Computed values

crystal, space group, theory, result
Ba5Sb3F, I4/mcm, HSE06+SOC, relaxation-time-normalized electrical conductivity of the undoped crystal parallel to the a axis at 600 K 0.00046 ×10¹⁸ per Ω m s; relaxation-time-normalized electrical conductivity of the undoped crystal parallel to the a axis at 900 K 0.019 ×10¹⁸ per Ω m s; σ_cc/τ at zero doping and T = 600 K 0.00018 ×10¹⁸ per Ω m s; σ_cc/τ at zero doping and T = 900 K 0.0088 ×10¹⁸ per Ω m s
Sb2S3, #12, HSE06+SOC, "σ/τ in the direction of maximum conductivity at zero doping and T = 900 K 0.00052 ×10¹⁸ per Ω m s; undoped electrical conductivity over relaxation time along the second principal axis at 900 K 0.00027 ×10¹⁸ per Ω m s; σ/τ (no doping, third principal direction, T = 900 K) 0.00023 ×10¹⁸ per Ω m s"